TlGeSbBr6 (P312), neutral Cu interstitial, 27-atom cell; DFT (LDA) (remark: doubtful); total spin moment per cell: 0.099 μB; largest on-site spin moment: 0.016 μB
AlFeLa2O6 (I4/m), neutral Al-site vacancy (V_Al), 40-atom cell, from the pure elements; DFT (PBEsol) (remark: not the ground state); formation energy E_f: 6.1 eV
Rb2HgO2 (I4/mmm), N substituting for O, 1 in 18; DFT (PBEsol); total spin moment per cell: 1 μB; largest on-site spin moment: 0.635 μB
Cu2NiRu (R3m); DFT (r2SCAN); B0: 209 GPa
Al2BAs3 (I-4m2), neutral Al-site vacancy (V_Al), 30-atom cell; PBE0 (remark: doubtful: a hybrid seldom loses a moment, so this one has probably kept a false state from its start); theoretical largest energy gap near the Fermi level: 0.778 eV; theoretical HOMO-LUMO gap: 0.000 eV; total spin moment per cell: 0.000 μB; largest on-site spin moment: 0.000 μB
ordered Sc0.25In0.25Al0.5N (P3m1), (11-20) facet, 6.6 Å film; DFT (r2SCAN); EA: 3.1 eV
Al3PdIr2Zr3 (P-62m), (10-10) facet, 6.2 Å film; hybrid DFT (HSE06); theoretical band gap Eg: 0.0 eV
VPbBaO4 (Cmcm); DFT (r2SCAN); D(E) averaged from about 0.4 eV below to about 0.4 eV above EF: 0.294 states/eV per atom; spin polarization around the Fermi energy: 97.10 %; largest on-site spin moment: 0.892 μB
CdCu2SiS2Te2 (C2), Bi at the Te position (Bi_Te), 1 in 8; DFT (r2SCAN); energy of substitution: 1.5 eV
Al6GaPAs6 (R3m), neutral As-site vacancy (V_As) (site 2 of 6), 42-atom cell; hybrid DFT (HSE06); theoretical HOMO-LUMO gap: 0.000 eV; largest on-site spin moment: 0.070 μB
TlSnCl3 (R3c), Ga substituting for Sn, 1 in 6; DFT (PBEsol) (remark: doubtful: the moment doesn't fit the electron count, so bands are partly filled on this k-mesh); total spin moment per cell: 0.556 μB; largest on-site spin moment: 0.167 μB
Rh5Sr2Sb4 (Fmmm); DFT (r2SCAN); D(E) averaged from about 0.4 eV below to about 0.4 eV above EF: 0.523 states/eV per atom
AuMoZr2 (P4/mmm); DFT (r2SCAN); D(E) averaged from about 0.4 eV below to about 0.4 eV above EF: 0.743 states/eV per atom
CrCdF6 (R-3), neutral Cd on the Cr site (Cd_Cr), 32-atom cell; DFT (PBEsol); theoretical largest energy gap near the Fermi level: 0.718 eV; theoretical HOMO-LUMO gap: 0.000 eV
RhNi5Mo4Mg2 (I4/mmm); DFT (r2SCAN); atomic volume: 13 Å³/atom
CrCa3N3 (Cmcm), (001) facet, 7.5 Å film; hybrid DFT (HSE06); theoretical band gap Eg: 1.2 eV
AlNiCoFe (F-43m), neutral Co on the Al site (Co_Al), 32-atom cell, from the pure elements; MACE-MPA-0 (machine-learned potential); formation energy E_f: 1.6 eV
ordered Cs1.5Rb0.5CdSnTe4 (P222); DFT (r2SCAN); hole effective mass mh* harmonically averaged over directions: 0.621 m0; mixing energy relative to Rb2CdSnTe4 and Cs2CdSnTe4 in the I-42m structure: 1.912 meV atom⁻¹
K2IrCl2Br4 (C2/m), (001) surface, 5.8 Å film; DFT (PBEsol); γ_surf: 0.1 J m⁻²
MoW6Ta5 (Immm), neutral W-site vacancy (V_W) (next to 2 Mo and 6 Ta), 24-atom cell, from the pure elements; r2SCAN+rVV10; formation energy E_f: 3.8 eV
Zn4Cu2Mg (I4/mmm); DFT (r2SCAN); D(E) averaged from about 0.4 eV below to about 0.4 eV above EF: 0.283 states/eV per atom
RaHN (I4mm); hybrid DFT (HSE06); theoretical largest energy gap near the Fermi level: 1.879 eV; theoretical HOMO-LUMO gap: 1.879 eV
La2Ni4P3 (I-4m2); N12 (remark: doubtful: it includes the strain energy of another functional's geometry); enthalpy of formation: -1.1 eV atom⁻¹
Rb2TeCl2Br4 (I4/m); SCAN+rVV10 (remark: doubtful: it includes the strain energy of another functional's geometry); enthalpy of formation: -1.4 eV atom⁻¹